Computed values

Task: estimate the r2SCAN+rVV10 result for Hg3AsSe4I [P63mc, #186].
Answer: ΔHf -0.25 eV atom⁻¹